First-principles data

We ran r²SCAN on a Ga atom (bonded to 4 O; 3.80 Å from the defect) at an O vacancy (charge +2; the missing O was bonded to 1 In, 1 Ga and 1 Zn; nearest metals Zn at 2.2 Å, In at 2.4 Å, Ga at 2.7 Å, Ga at 3.2 Å and Ga at 3.8 Å) in amorphous oxide with a metal composition of In:Ga:Zn = 1:4:1 (remark: such values missed their lab check; a learned potential made the glass) and found that its quadrupole coupling C_Q of ⁷¹Ga is 11.9 MHz and its field-gradient asymmetry η is 0.51.

When the splitting of surface-bound SiH₃Cl into adsorbed SiH₂Cl and one hydrogen adatom on the silicon-terminated (111) face of CoSi₂ precovered with 9.9 chlorine atoms per square nanometer (slab cell with a surface area of 1.12 nm²) is calculated with r2SCAN+rVV10//rev-vdW-DF2 (remark: the same calculation in rev-vdW-DF2 missed its lab check on clean surfaces' barriers; the layer has a lower arrangement that the search missed; the surface itself rearranges; the layer rearranges into a higher form than its reference, and a lower one may exist; may include a further rebuilding of the surface; DFT didn't follow the whole path; the clean surface's value is doubtful), the energy of the transition state less that on the clean surface, both relative to the gas is 1.85 eV.

When a Ga atom (with a share of the trapped electrons; neighbours O at 1.86, 1.88 and 1.96 Å; nearest metal Zn at 2.46 Å; 1.83 Å from the defect) at an O vacancy holding one H (charge -1; as H on metal; the missing O was bonded to 1 Ga and 2 Zn; nearest metals Zn at 1.4 Å, Ga at 1.8 Å, Zn at 2.0 Å, Zn at 3.4 Å and In at 3.6 Å) in amorphous oxide with a metal composition of In:Ga:Zn = 1:1:4 is calculated with LAK on r2SCAN geometries (remark: such values missed their lab check; a learned potential made the glass; it may ionize in a larger cell; metals trap two of the electrons, and in HSE06 such forms are almost never as stable as charge +1), the quadrupole coupling C_Q of ⁷¹Ga is -26.6 MHz and the field-gradient asymmetry η is 0.63.

When an In atom (bonded to 5 O; to 4 O without the defect; 2.84 Å from the defect) at interstitial H (charge -1; as a hydroxyl; nearest metals In at 2.6 Å, In at 2.7 Å, In at 2.8 Å, In at 2.8 Å and In at 2.9 Å) in amorphous In2O3 is calculated with HSE06 on r2SCAN geometries (remark: such values missed their lab check, which had only other elements; a learned potential made the glass; metals trap two of the electrons, and in HSE06 such forms are almost never as stable as charge +1; includes a lasting rearrangement of the glass), the quadrupole coupling C_Q of ¹¹⁵In is -181 MHz.

When oxidation of the Ge-Ge bond of cluster-model germanium, GeH(GeH₃)(OH)-GeH₃, by H₂O₂ with added HF in water (stepwise oxidation by 1 molar preassociated etchant with 3 added explicit waters) is calculated with ωB97M-V/SMD//B3LYP-D4 (remark: this method missed its lab check; no saddle was found, so a constrained structure stands in for it), the electronic energy of the first transition state relative to the separated reactants (Ge-O forms and H transfer) is 8.7 kJ/mol.

We ran RPBE + transition-state theory with a kT/h prefactor on Ge dangling bond with two Ge and one O back bonds near the Ge(001)/Al₂O₃ interface (0.9 Å into the Ge from interface 1, the upper (001) face of Ge against Al2O3, total charge 0, reaction: Ge• + HF → Ge-F + H) (remark: one path at one site in one model; the released atom ends up bonded, not free; the products have a lower arrangement; a carrier stays in the bands, so the reacting atoms have another charge; not checked against measurements) and found that its log10 of the zero-point-corrected reverse rate per second (at 125 °C) is 1.4 and its log10 of the zero-point-corrected reverse rate per second (at 400 °C) is 6.3.

When vanadium (V, which isn't a vacancy) on Ti's site in tetragonal SrTiO3 (space group I4/mcm) (charge -1, spin 1, about C1 symmetry, nucleus: V with 6 O at 1.96 to 2.03 Å, part of the defect and with the most spin) is calculated with HSE (remark: some of the distortion may be the host's own), the net spin on the atom (in its Voronoi cell) is 1.745 electrons, the net s spin on the atom (in its PAW sphere) is 0.010 electrons, the net p spin on the atom (in its PAW sphere) is 0.014 electrons and the net d spin on the atom (in its PAW sphere) is 1.723 electrons.

When a dangling bond of O3≡Si• type near the Si(110)/SiO₂ interface (4.3 Å into the amorphous SiO2 from interface 2, total charge 0, reaction: Si-H + H′2 → Si-H′ + HH′) is calculated with r2SCAN + transition-state theory with a kT/h prefactor (remark: one path at one site in one model; the same calculation in HSE06 missed its lab check), the log10 of the zero-point-corrected forward rate per second (at 125 °C) is -17.9, the log10 of the zero-point-corrected forward rate per second (at 400 °C) is -5.1, the log10 of the zero-point-corrected reverse rate per second (at 125 °C) is -18.9 and the log10 of the zero-point-corrected reverse rate per second (at 400 °C) is -5.7.